When Ge on Ga's site next to a vacancy of Ga in wurtzite GaN (space group P63mc) (charge 0, spin 1, about C1 symmetry, nucleus: Ga with 4 N at 1.92 to 1.97 Å, 4.76 Å from the atom with the most spin) is calculated with HSE06 (remark: the isotropic part lacks core polarization), the smallest-magnitude principal value of the ⁶⁹Ga hyperfine tensor is -50.8 MHz, the intermediate-magnitude principal value of the ⁶⁹Ga hyperfine tensor is -52.1 MHz and the largest-magnitude principal value of the ⁶⁹Ga hyperfine tensor is -52.6 MHz.

When pyridine adsorbed on Si(100)-(2×1), with one H on each dimer atom (adsorbed without dissociation, 0.85/nm²) is calculated with r²SCAN+rVV10, the closest-contact distance between adsorbate N and surface Si atoms not bonded to each other is 3.52 angstrom.

We ran scalar-relativistic Hartree-Fock on a free pair of neutral neon and platinum atoms (lowest electronic state found, classical scattering, repulsive part of the potential, vs. center-of-mass energy) (remark: not checked against measurements) and found that its σ$_{MT}$(E = 100 eV) is 3.46 Å², its σ$_{MT}$(E = 300 eV) is 2.10 Å², its σ$_{MT}$(E = 1000 eV) is 1.09 Å² and its σ$_{MT}$(E = 3000 eV) is 0.540 Å².

We ran PBEsol on r²SCAN geometries on Cu on Ti's site in TiAl3 (space group I4/mmm) (rich limits set by the pure elements or spontaneous vacancies, ignoring other compounds) (remark: not checked against measurements) and found that its solution energy of Cu under Ti-rich conditions, relative to bulk Cu is 2.00 eV and its solution energy of Cu under Al-rich conditions, relative to bulk Cu is 0.39 eV.

We ran r²SCAN+rVV10 on a (10$\bar{1}$0) slab in vacuum with 6 cation layers cleaved from bulk wurtzite ZnO (space group P6_3mc) (double-sided adsorption, 2 NH$_{3}$ per side per (2×1) cell of 34 Å²) (remark: not checked against measurements) and found that its tensile (+) or compressive (−) surface stress along the cell's 6.46 Å axis is 0.33 N/m, its surface stress τ transverse to the 6.46 Å unit-cell edge (τ > 0 tensile) is 0.58 N/m and its shear surface stress abs(f$_{12}$) (axis 1 along the 6.46 Å lattice vector) is 0.12 N/m.

When the gas-phase dissociative electron attachment e⁻ + Htfac → CF3C(OH)CHC(O)CH2⁻ (rearranged) + H (parent molecule: trifluoroacetylacetone (enol)) is calculated with r²SCAN-D4//ωB97X-D3(BJ) (remark: not checked against measurements), the thermochemical threshold at 0 K is 1.02 eV.

When As on O's site in monoclinic ZrO2 (space group P21/c) (charge 0, spin 1/2, on the O site with 3 Zr at a mean 2.09 Å, about C1 symmetry, nucleus: O with 4 Zr at 2.18 to 2.27 Å, 2.81 Å from the atom with the most spin) is calculated with HSE06 (remark: this charge is never the stable one), the local p-channel spin population (PAW-sphere projection) is 0.049 electrons.

We ran HSE06 on a Mg–F defect pair (Mg$_{\mathrm{In}}$–F$_{\mathrm{O}}$) in bixbyite In$_{2}$O$_{3}$ (charge +1, spin 1/2, on the In site with 6 O at a mean 2.18 Å, about C1 symmetry, nucleus: In with 6 O at 2.13 to 2.30 Å, 4.83 Å from the atom with the most spin) (remark: the isotropic part lacks core polarization) and found that its smallest-magnitude principal component of the indium-115 hyperfine interaction is -38.9 MHz, its intermediate-magnitude principal value of the ¹¹⁵In hyperfine tensor is -42.4 MHz and its largest-magnitude principal component of the indium-115 hyperfine interaction is -42.7 MHz.

We ran r²SCAN on r²SCAN+rVV10 geometries on a Cl atom (bonded to Ta) of intact adsorbed TaCl5 on clean Rh(111) surface (at a coverage of 1.01/nm²) and found that its Cl Bader charge (ground state) is -0.56 e.

When a Ta interstitial in Ge is calculated with r²SCAN with HSE06 band edges (remark: an unsure finite-size correction; a lower state may be missing; this method missed its lab check on levels), the ZPL energy for hole capture by the 0 charge state is 0.52 eV.

When Cr-substituted AlN in the zinc blende structure, with a Cr cation site fraction of 8.33% (relaxed lattice parameters and positions (zero stress), one Al$_{44}$Cr$_{4}$N$_{48}$ SQS, no configurational averaging) is calculated with HSE06 on r²SCAN+rVV10 geometries (remark: not checked against measurements), the VBM relative to wurtzite, aligned at the anions is 0.39 eV and the CBM relative to wurtzite CBM (aligned at the anions) is -0.44 eV.

When 4H-SiC (P63mc) doped with tin to 1.3×10²¹ cm⁻³ (2.78% of the silicon sites) (periodically repeated neutral dopants, h site coordinated by 4 C, r2SCAN lattice constants of the pristine host, site symmetry 3m, no SOC) is calculated with TASK on r²SCAN geometries (remark: the same calculation in HSE06 missed its lab check; another form is close in energy, and other methods may prefer it), the computed bandgap shift upon doping, measured between the host-like band edges is -0.014 eV.